{"formula": "H4PdRb2", "sg": "I4/mmm", "case": "(100) surface plane, 9.0-Å-thick slab", "xc": "HSE06 hybrid DFT", "γ_surf [J/m²]": 0.22}
{"formula": "Hf5C4N", "sg": "C2/m", "case": "Zr substituting for Hf (site 1 of 3), 1 in 15", "xc": "HSE06 hybrid DFT", "ΔE_sub [eV]": 0.07}
{"formula": "C6TiZr5", "sg": "C2/m", "case": "(100) surface plane, 6.9-Å-thick slab", "xc": "vdW-DF-C09", "work function [eV]": 3.57}
{"formula": "CSi2", "sg": "Cm", "case": "nitrogen atom occupying a carbon lattice site (site 3 of 4), 12.5% N-doped", "xc": "GFN1-xTB (tight binding)", "N(E) within ~0.4 eV of EF [states/eV per atom]": 0.212}
{"formula": "Mo3Te8Ti", "sg": "Pmm2", "xc": "rVV10", "N(E) within ~0.4 eV of EF [states/eV per atom]": 0.476}
{"formula": "Mn3NaO6", "sg": "C2/m", "xc": "r2SCAN meta-GGA", "remark": "doubtful: it includes the strain energy of another functional's geometry", "E_f [eV/atom]": -2.05}
{"formula": "CuRh5Y6", "sg": "Cmmm", "case": "(010) surface plane, 7.2-Å-thick slab", "xc": "N12", "work function [eV]": 3.24}
{"formula": "AsIrZr", "sg": "Imm2", "case": "(100) surface plane, 6.2-Å-thick slab", "xc": "DFT (PBEsol)", "work function [eV]": 4.24}
{"formula": "L12-ordered AgCu3", "xc": "LDA (VWN)", "remark": "doubtful", "Fermi velocity averaged over the Fermi surface [10⁵ m/s]": 8.447}
{"formula": "NbPtRhZn", "sg": "I-4m2", "case": "neutral rhodium-on-zinc antisite, 32 atoms/cell", "xc": "DFT (PBEsol)", "N(E) within ~0.4 eV of EF [states/eV per atom]": 0.466}
{"formula": "InSiTe3", "sg": "P-31m", "case": "sheet, 3 layers", "xc": "HSE06+D3", "conduction-band effective mass [m_e]": 0.28}
{"formula": "Al2NiPt", "sg": "I-4m2", "case": "neutral vacant nickel site, 36 atoms/cell", "xc": "HSE06 hybrid DFT", "N(E) within ~0.4 eV of EF [states/eV per atom]": 0.191}
{"formula": "IrLa3Ni2Zn3", "sg": "P-62m", "case": "(10-10) surface plane, 6.2-Å-thick slab", "xc": "r2SCAN meta-GGA", "average nearest-neighbour interatomic distance [Å]": 2.662, "film thickness (nucleus to nucleus) [Å]": 4.915, "shortest interatomic distance [Å]": 2.556}
{"formula": "Al3Pd2RhZr3", "sg": "P-62m", "case": "(10-10) surface plane, 12.4-Å-thick slab", "xc": "DFT (PBEsol)", "N(E) within ~0.2 eV of EF [states/eV per atom]": 0.780}
{"formula": "In3N7Sc2Y2", "sg": "C2/m", "case": "neutral vacant yttrium site, 42 atoms/cell", "xc": "HSE06 hybrid DFT", "remark": "doubtful: the moment doesn't fit the electron count, so bands are partly filled on this k-mesh", "computed widest band gap in the vicinity of the Fermi level [eV]": 1.546, "computed ε(lowest unoccupied) − ε(highest occupied) [eV]": 0.000, "net μ_spin per cell [μ_B]": 2.5, "maximum local spin moment [μ_B]": 0.442}
{"formula": "FeCo2Pt", "sg": "I-4m2", "case": "(100) surface, 7.2 Å film", "xc": "HISS", "remark": "doubtful", "work function [eV]": 4.35}
{"formula": "Ba4OS3", "sg": "P-43m", "xc": "HSE06 hybrid DFT", "atomic volume [Å³/atom]": 37.8}
{"formula": "InN6Sc2Y3", "sg": "Cmmm", "xc": "HSE06 hybrid DFT", "unit cell dimension a [Å]": 4.735, "unit-cell parameter b [Å]": 14.24, "c-axis lattice parameter [Å]": 4.707, "mass per unit volume [g cm⁻³]": 5.812, "average nearest-neighbour interatomic distance [Å]": 2.312, "shortest interatomic distance [Å]": 2.227}
{"formula": "FeSi4As4", "sg": "P1", "xc": "r2SCAN meta-GGA", "atomic volume [Å³/atom]": 17.9}
{"formula": "Cu2AlBSe4", "sg": "I-4", "case": "(100) surface, 13.4 Å film", "xc": "DFT (PBEsol)", "VBM depth below vacuum [eV]": 5.50}
{"formula": "AlAs2In2P", "sg": "P3m1", "case": "germanium atom occupying an aluminum lattice site (next to 1 As and 3 P), site fraction 1/8", "xc": "r2SCAN meta-GGA", "unit cell dimension a [Å]": 4.180, "c-axis lattice parameter [Å]": 20.42, "mean distance between the dopant and its 4 nearest neighbours [Å]": 2.548, "volume change per atom [%]": 0.453}
{"formula": "GeNaSb", "sg": "P6_3mc", "xc": "DFT-LDA", "computed band gap [eV]": 0.00}
{"formula": "S4SnZr", "sg": "P2_1", "case": "vanadium atom occupying a zirconium lattice site, site fraction 1/4", "xc": "GW (G0W0 from r²SCAN)", "computed widest band gap in the vicinity of the Fermi level [eV]": 0.831, "computed ε(lowest unoccupied) − ε(highest occupied) [eV]": 0.831}
{"formula": "PdZn3", "sg": "Pm-3m", "case": "(111) surface, 4.4 Å film", "xc": "OFR2", "computed band gap [eV]": 0.00}